DFT results

Q: What does HSE give for Sr₂MnAsO₆ (No. 87)?
A: The sizes of the largest moments within atomic spheres (Mn) is 3.31 μB.

Q: What does HSE give for 6H-Ba₃SmIr₂O₉ (remark: 4f moments left out)?
A: The sizes of the largest moments within atomic spheres (Ir) is 0.19 μB.

Task: estimate the HSE result for NaBaUO4 (I4mm).
Answer: sizes of the largest moments within atomic spheres (U) 0.83 μB

Task: estimate the HSE result for Ba₂NiReO₆ (No. 225).
Answer: sizes of the largest moments within atomic spheres (Ni) 1.76 μB and sizes of the largest moments within atomic spheres (Re) 0.47 μB
Measurements on Ba2NiReO6 (six-layer hexagonal, P3m1) find an ordered moment of 1.6 μB (for Ni, along c, neutron powder diffraction).

Q: What does HSE give for La₈CuMn₇O₂₄ (No. 221)?
A: The sizes of the largest moments within atomic spheres (Mn) is 3.45 μB and the sizes of the largest moments within atomic spheres (Cu) is 0.68 μB.

Q: What does HSE give for Sr2FeAsO6 (Fm-3m)?
A: The sizes of the largest moments within atomic spheres (Fe) is 4.02 μB.

Task: estimate the HSE result for RbHgRuBr₆ (No. 149).
Answer: sizes of the largest moments within atomic spheres (Ru) 0.80 μB

Q: What does HSE give for spinel ZnFe₂O₄?
A: The sizes of the largest moments within atomic spheres (Fe) is 4.06 μB and the sizes of the largest moments within atomic spheres (O) is 0.29 μB.
When it is measured, the ordered moment is 4 μB (for Fe, 4.2 K).

Q: What does HSE give for Tl₃CdNi₂F₉ (No. 164)?
A: The sizes of the largest moments within atomic spheres (Ni) is 1.76 μB.

Task: estimate the HSE result for RaLaNiRuO₆ (No. 82).
Answer: sizes of the largest moments within atomic spheres (Ni) 1.72 μB, sizes of the largest moments within atomic spheres (Ru) 1.62 μB and sizes of the largest moments within atomic spheres (O) 0.18 μB

Q: What does HSE give for Cs3Ti2Br9 (Cmc21)?
A: The sizes of the largest moments within atomic spheres (Ti) is 0.85 μB.

Task: estimate the HSE result for Y2CoMnO6 (P21/c).
Answer: sizes of the largest moments within atomic spheres (Mn) 2.72 μB and sizes of the largest moments within atomic spheres (Co) 2.57 μB